First-principles data

r2SCANh gives AgMnInTe₃ (P1, #1) (-3% biaxial strain in the (100) plane) a magnetization M of 0.0 μB/atom.
v2-sregTM predicts that Ni3N (P-6m2) (on the lattice of Mn3N) has a magnetization M of 0.2 μB/atom.
DFT-LDA predicts that CrC (Fm-3m) (+1.6% biaxial strain in the (110) plane, other dimensions held) has a magnetization M of 0.0 μB/atom.
DFT-LDA gives FeIr2Rh (I-4m2) a magnetization M of 0.4 μB/atom.
DFT (r2SCAN) predicts that CrFe₂Pd₂ (I4/mmm, #139) (at 3 GPa) (remark: doubtful) has a magnetization M of 0.6 μB/atom.
HISS predicts that MnIrBr6 (R-3) has a magnetization M of 0.1 μB/atom.
hybrid DFT (HSE06) predicts that ZrMnZn₄ (F4̄3m, #216) has a magnetization M of 0.2 μB/atom.
DFT (r2SCAN) gives MnRh2Ga (Fm-3m) (+1.5% uniaxial strain along [001], other dimensions held) a magnetization M of 1.1 μB/atom.
vdW-DF2 gives VCdI4 (C2/m) a magnetization M of 0.5 μB/atom.
r2SCAN+rVV10+SOC gives 2H-VTe₂ a magnetization M of 0.3 μB/atom.
AM05+SOC predicts that LiCrBr4 (I-4) has a magnetization M of 0.0 μB/atom.
rVV10 predicts that K2MoBr6 (R-3) has a magnetization M of 0.2 μB/atom.